Formula & Space group & Case & Theory & Remark & Surface energy σ [J/m²] \\
\hline
(010) TaNbAsP surface & Imm2 & 5.1 Å film & r2SCAN & doubtful: it includes the strain energy of another functional's geometry & 2.8 \\